At the PBE0-D3(BJ)//ωB97X-D3(BJ) level, the gas-phase dissociative ionization e⁻ + In(hfac) → In + hfac⁺ (rearranged) + 2 e⁻ (hfac: hexafluoroacetylacetonato) (remark: not checked against measurements) shows a thermochemical threshold at 0 K of 14.24 eV.
At the PBE0-D3(BJ)//ωB97X-D3(BJ) level, the gas-phase electron-impact dissociative ionization HfH2F + e⁻ → F⁺ + HfH2 + 2e⁻ (remark: not checked against measurements; a structure keeps a stray imaginary mode) shows a thermochemical threshold at 0 K of 24.43 eV.
At the PBE0-D3(BJ)//ωB97X-D3(BJ) level, the gas-phase ion-pair formation e⁻ + ZrClI → ZrI⁺ + Cl⁻ + e⁻ (remark: not checked against measurements) shows a thermochemical threshold at 0 K of 8.22 eV.
According to r2SCAN-D4//ωB97X-D3(BJ), the electron-induced heterolysis InH(OH)2 → InH(OH)⁺ + OH⁻ in the gas phase (remark: not checked against measurements) has a thermochemical threshold at 0 K of 9.19 eV.
At the r2SCAN-D4//ωB97X-D3(BJ) level, the gas-phase electron-impact dissociative ionization C2F3Cl + e⁻ → Cl⁺ + C2F3 + 2e⁻ (parent molecule: chlorotrifluoroethylene) shows a thermochemical threshold at 0 K of 17.08 eV.
According to PBE0-D3(BJ)//ωB97X-D3(BJ), the gas-phase dissociative ionization e⁻ + NiCp(OH) → NiCp + OH⁺ + 2 e⁻ (remark: not checked against measurements) has a thermochemical threshold at 0 K of 16.97 eV.
According to r2SCAN-D4//ωB97X-D3(BJ), the gas-phase dissociative ionization e⁻ + BH2(PH3) → BH(PH3)⁺ + H + 2 e⁻ (remark: not checked against measurements) has a thermochemical threshold at 0 K of 11.28 eV.
At the CCSD(T)//ωB97X-D3(BJ) level, O-atom loss on electron ionization of gaseous CuO2 (products: CuO⁺ + O + 2 e⁻) (remark: not checked against measurements; a ground state's spin is unsure) shows a thermochemical threshold at 0 K of 11.81 eV.
At the r2SCAN-D4//ωB97X-D3(BJ) level, the gas-phase dissociative ionization e⁻ + TiI2 → TiI⁺ + I + 2 e⁻ (remark: not checked against measurements; includes a large, rough spin-orbit shift) shows a thermochemical threshold at 0 K of 10.46 eV.
According to ωB97M-V//ωB97X-D3(BJ), electron-impact ion-pair formation from gas-phase CuF2 giving CuF⁺ and F⁻ (remark: not checked against measurements) has a thermochemical threshold at 0 K of 10.77 eV.
At the B2GP-PLYP-D3(BJ)//ωB97X-D3(BJ) level, the TaBr⁻ + O dissociation channel of electron attachment to an isolated TaOBr molecule (remark: not checked against measurements; a ground state's spin is unsure) shows a thermochemical threshold at 0 K of 6.87 eV.
According to ωB97M-V//ωB97X-D3(BJ), the gas-phase dissociative ionization e⁻ + GaMe2(NiPr2) → GaMe2⁺ + NiPr2 + 2 e⁻ (remark: not checked against measurements) has a thermochemical threshold at 0 K of 9.23 eV.
At the B2GP-PLYP-D3(BJ)//ωB97X-D3(BJ) level, the gas-phase electron-impact dissociative ionization Zn(OAc)2 + e⁻ → OAc⁺ (rearranged) + Zn(OAc) + 2e⁻ (remark: not checked against measurements) shows a thermochemical threshold at 0 K of 12.03 eV.
At the B2GP-PLYP-D3(BJ)//ωB97X-D3(BJ) level, F-atom loss on electron ionization of gaseous CHF2CN (products: CHFCN⁺ + F + 2 e⁻) (parent molecule: difluoroacetonitrile) (remark: this method's mean absolute error is over its lab check's limit) shows a thermochemical threshold at 0 K of 14.27 eV.
At the B2GP-PLYP-D3(BJ)//ωB97X-D3(BJ) level, electron-impact ion-pair formation from gas-phase PdOF giving PdO⁺ and F⁻ (remark: not checked against measurements) shows a thermochemical threshold at 0 K of 9.52 eV.
At the ωB97M-V//ωB97X-D3(BJ) level, electron-impact ion-pair formation from gas-phase O2CH giving CO2⁺ and H⁻ (parent molecule: the neutral radical of the formato ligand) (remark: not checked against measurements) shows a thermochemical threshold at 0 K of 12.37 eV.